GeLaPd (space group P-6m2)
functional: DFT-r2SCAN
product of resistivity and electron mean free path along the least favourable axis: 20.4 ×10⁻¹⁶ Ω m²

GaLa6Zn5 (space group Cmmm)
functional: DFT-r2SCAN
product of resistivity and electron mean free path along the least favourable axis: 16.9 ×10⁻¹⁶ Ω m²

NiP8Ta (space group P-31c)
functional: DFT-r2SCAN
product of resistivity and electron mean free path along the least favourable axis: 25.0 ×10⁻¹⁶ Ω m²

CuSn6Sr2 (space group Amm2)
functional: DFT-r2SCAN
product of resistivity and electron mean free path along the least favourable axis: 133 ×10⁻¹⁶ Ω m²

Ga2La2Sn (space group Cmcm)
functional: DFT-r2SCAN
product of resistivity and electron mean free path along the least favourable axis: 264 ×10⁻¹⁶ Ω m²

ordered Ta0.5Nb0.5Se2 (space group P-6m2)
functional: r2SCAN+rVV10
product of resistivity and electron mean free path along the least favourable axis: 117 ×10⁻¹⁶ Ω m²
spin polarisation of the current: 16 %

AuPd2Te3 (space group P-3m1)
functional: DFT-r2SCAN
product of resistivity and electron mean free path along the least favourable axis: 37.5 ×10⁻¹⁶ Ω m²

SnTa2Zr (space group Cmcm)
functional: DFT-r2SCAN
product of resistivity and electron mean free path along the least favourable axis: 36.3 ×10⁻¹⁶ Ω m²

Ga5Zn6 (space group C2/m)
functional: DFT-r2SCAN
product of resistivity and electron mean free path along the least favourable axis: 13.2 ×10⁻¹⁶ Ω m²

Rh14IrCu (space group Amm2)
functional: DFT-r2SCAN
product of resistivity and electron mean free path along the least favourable axis: 8.97 ×10⁻¹⁶ Ω m²

V9Fe3Ga4 (space group Pm)
functional: DFT-r2SCAN
product of resistivity and electron mean free path along the least favourable axis: 35.4 ×10⁻¹⁶ Ω m²
spin polarisation of the current: -4 %

Hf3Zr2Si4 (space group P21/c)
functional: DFT-r2SCAN
product of resistivity and electron mean free path along the least favourable axis: 26.4 ×10⁻¹⁶ Ω m²

AgSn5Sr2 (space group I4mm)
functional: DFT-r2SCAN
product of resistivity and electron mean free path along the least favourable axis: 50.0 ×10⁻¹⁶ Ω m²

CaRh2Sb2 (space group P4/nmm)
functional: DFT-r2SCAN
product of resistivity and electron mean free path along the least favourable axis: 51.5 ×10⁻¹⁶ Ω m²

Al4FeY (space group Pmma)
functional: DFT-r2SCAN
product of resistivity and electron mean free path along the least favourable axis: 46.9 ×10⁻¹⁶ Ω m²

Sb2Zr (space group I4/mcm)
functional: DFT-r2SCAN
product of resistivity and electron mean free path along the least favourable axis: 98.5 ×10⁻¹⁶ Ω m²